According to DFT (r2SCAN), Lu(SeO$_3$)F in #11 has a highest vibration at Γ, without the longitudinal shift of 870 cm⁻¹, a strongest Raman line between 120 and 400 cm⁻¹ of 266 cm⁻¹, a scattering efficiency of the strongest Raman line between 120 and 400 cm⁻¹ of 25.0 10⁻⁹ per cm and steradian, a scattering efficiency of all the Raman lines between 120 and 400 cm⁻¹, longitudinal ones aside of 73.7 10⁻⁹ per cm and steradian and a share of the strongest Raman line between 120 and 400 cm⁻¹ in the area of all above 50 cm⁻¹, longitudinal ones aside of 6 %.

According to DFT (r2SCAN), Ta$_2$MoH$_2$ in #5 has a highest vibration at Γ, without the longitudinal shift of 1484 cm⁻¹, a lowest optical vibration of 94 cm⁻¹ and a frequency of H with the other atoms held of 1326 cm⁻¹.

At the DFT (r2SCAN) level, NaAuIn$_2$ in #63 shows a highest vibration at Γ, without the longitudinal shift of 189 cm⁻¹, a lowest optical vibration of 51 cm⁻¹ and a frequency of Na in step with its own copies of 148 cm⁻¹.

According to DFT (r2SCAN), LiSrH$_2$I in #99 has a highest vibration at Γ, without the longitudinal shift of 977 cm⁻¹, a frequency of the strongest infrared line of 559 cm⁻¹, a share of the strongest infrared line in the strength of all of 48 %, a strength of the strongest infrared line of 2889 km/mol per formula unit and a strength per volume of all the infrared lines of 54.67 km/mol per Å³.

At the DFT (r2SCAN) level, lutetium tantalate in #88 shows a highest vibration at Γ, without the longitudinal shift of 816 cm⁻¹, a strongest Raman line between 120 and 400 cm⁻¹ of 325 cm⁻¹, a scattering efficiency of the strongest Raman line between 120 and 400 cm⁻¹ of 180.1 10⁻⁹ per cm and steradian, a scattering efficiency of all the Raman lines between 120 and 400 cm⁻¹, longitudinal ones aside of 458.0 10⁻⁹ per cm and steradian and a share of the strongest Raman line between 120 and 400 cm⁻¹ in the area of all above 50 cm⁻¹, longitudinal ones aside of 17 %.

According to DFT (r2SCAN), Cs$_2$RbBiF$_6$ in #14 has a highest vibration at Γ, without the longitudinal shift of 437 cm⁻¹, a strongest Raman line between 120 and 400 cm⁻¹ of 166 cm⁻¹, a scattering efficiency of the strongest Raman line between 120 and 400 cm⁻¹ of 13.8 10⁻⁹ per cm and steradian, a scattering efficiency of all the Raman lines between 120 and 400 cm⁻¹, longitudinal ones aside of 50.0 10⁻⁹ per cm and steradian and a share of the strongest Raman line between 120 and 400 cm⁻¹ in the spectrum's area of 15 %.

At the DFT (r2SCAN) level, BaSn$_3$ in #194 shows a highest vibration at Γ, without the longitudinal shift of 146 cm⁻¹, a lowest optical vibration of 53 cm⁻¹ and a frequency of Ba in step with its own copies of 75 cm⁻¹.

According to r²SCAN+rVV10, CaHg$_2$Cl$_6$ in #12 has a highest vibration at Γ, without the longitudinal shift of 331 cm⁻¹, a strongest Raman line between 120 and 400 cm⁻¹ of 273 cm⁻¹, a scattering efficiency of the strongest Raman line between 120 and 400 cm⁻¹ of 577.6 10⁻⁹ per cm and steradian, a scattering efficiency of all the Raman lines between 120 and 400 cm⁻¹, longitudinal ones aside of 620.9 10⁻⁹ per cm and steradian and a share of the strongest Raman line between 120 and 400 cm⁻¹ in the area of all above 50 cm⁻¹, longitudinal ones aside of 51 %.

According to r²SCAN+rVV10, BaYbCdSb$_2$ in #36 has a highest vibration at Γ, without the longitudinal shift of 154 cm⁻¹, a lowest optical vibration of 47 cm⁻¹ and a frequency of Ba in step with its own copies of 78 cm⁻¹.

According to DFT (r2SCAN), CsS$_2$O$_4$ in #14 has a highest vibration at Γ, without the longitudinal shift of 1314 cm⁻¹, a strongest Raman line between 120 and 400 cm⁻¹ of 228 cm⁻¹, a scattering efficiency of the strongest Raman line between 120 and 400 cm⁻¹ of 75.9 10⁻⁹ per cm and steradian, a scattering efficiency of all the Raman lines between 120 and 400 cm⁻¹, longitudinal ones aside of 209.0 10⁻⁹ per cm and steradian and a share of the strongest Raman line between 120 and 400 cm⁻¹ in the spectrum's area of 9 %.

According to r²SCAN+rVV10, ordered YBr$_{1.5}$Cl$_{1.5}$ in #146 has a highest vibration at Γ, without the longitudinal shift of 264 cm⁻¹, a strongest Raman line between 120 and 400 cm⁻¹ of 192 cm⁻¹, a scattering efficiency of the strongest Raman line between 120 and 400 cm⁻¹ of 131.1 10⁻⁹ per cm and steradian, a scattering efficiency of all the Raman lines between 120 and 400 cm⁻¹, longitudinal ones aside of 186.7 10⁻⁹ per cm and steradian and a share of the strongest Raman line between 120 and 400 cm⁻¹ in the spectrum's area of 36 %.

At the DFT (r2SCAN) level, LaNi2Si in R-3m shows a highest vibration at Γ, without the longitudinal shift of 372 cm⁻¹, a lowest optical vibration of 86 cm⁻¹ and a frequency of La in step with its own copies of 79 cm⁻¹.